Calculated properties

## formation of cyclo[CH2CHCHCHCHCH]* and H* from 1,3-cyclohexadiene adsorbed on Rh(100), chd: 1,3-cyclohexadiene
harmonic transition-state theory on optB88-vdW//rev-vdW-DF2 results
remark: the same calculation in rev-vdW-DF2 missed its lab check on barriers
log10 of the rate constant of the forward reaction in s⁻¹ at 200 °C: 11.3
log10 of the rate constant of the forward reaction in s⁻¹ at 300 °C: 11.6
log10 of the rate constant of the forward reaction in s⁻¹ at 400 °C: 11.9
log10 kb (s⁻¹ per site, unit coverages) at 300 °C: 5.3
log10 of the reactive sticking probability at 300 °C: 0.0

## reaction Ir(cod)(Cp)* → Ir(Cp)* + cod* on Ir(211) precovered with 7.7 CO per nm², 1.82 nm² cell, cod: 1,5-cyclooctadiene
harmonic transition-state theory on RPBE//rev-vdW-DF2 results
remark: the barrier may be too high, as the path starts above the reactants' lowest state; no saddle was found on the path; may be too fast, as any rise to the separated fragments isn't counted; the reactant is unbound in this method, so this means little
log10 of the rate constant of the forward reaction in s⁻¹ at 200 °C: -68.6
log10 of the rate constant of the forward reaction in s⁻¹ at 300 °C: -54.2
log10 of the rate constant of the forward reaction in s⁻¹ at 400 °C: -44.0

## conversion of Ru(acac)2(CO)2* to co-adsorbed Ru(acac)(CO)2* and acac* on Ru(10-15) covered beforehand with 4.1 CH3 per nm², 1.69 nm² cell, acac: acetylacetonate
harmonic transition-state theory on r²SCAN+rVV10//rev-vdW-DF2 results
remark: the same calculation in rev-vdW-DF2 missed its lab check on clean surfaces' barriers; DFT didn't follow the whole path; may be too fast, as any rise to the separated fragments isn't counted
log10 of the rate constant of the forward reaction in s⁻¹ at 200 °C: 6.4
log10 of the rate constant of the forward reaction in s⁻¹ at 300 °C: 7.4
log10 of the rate constant of the forward reaction in s⁻¹ at 400 °C: 8.1

## Al–F bond cleavage in Al(CH3CH(CH2)CH3)F2* yielding Al(CH3CH(CH2)CH3)F* and F* on the Al/Ru termination of RuAl(110)
harmonic transition-state theory on optB88-vdW//rev-vdW-DF2 results
remark: the same calculation in rev-vdW-DF2 missed its lab check on barriers
log10 of the rate constant of the forward reaction in s⁻¹ at 200 °C: 6.7
log10 of the rate constant of the forward reaction in s⁻¹ at 300 °C: 7.9
log10 of the rate constant of the forward reaction in s⁻¹ at 400 °C: 8.7
log10 of the reactive sticking probability at 300 °C: 0.0

## dissociation of adsorbed MoF5 into adsorbed MoF4 and F on O-precovered Mo(110) (10.7 O atoms per nm²), 1.12 nm² cell
harmonic transition-state theory on optB88-vdW//rev-vdW-DF2 results
remark: the same calculation in rev-vdW-DF2 missed its lab check on clean surfaces' barriers; the layer rearranges into a higher form than its reference, and a lower one may exist; an adsorbed state may be short-lived; it may split as it lands; the layer has a lower arrangement that the search missed; the barrier may be too high, as the path starts above the reactants' lowest state; may be too fast, as any rise to the separated fragments isn't counted
log10 of the rate constant of the forward reaction in s⁻¹ at 200 °C: 1.7
log10 of the rate constant of the forward reaction in s⁻¹ at 300 °C: 3.6
log10 of the rate constant of the forward reaction in s⁻¹ at 400 °C: 4.9